First-principles data

Compound & Space group & Functional & Magnitude of e²qQ/h at the Mn site [MHz] & Highest nuclear quadrupole resonance frequency of manganese [MHz] \\
\hline
Mn2SrO4 & Pbcm, No. 57 & r2SCAN+U & 46.4 & 13.6 \\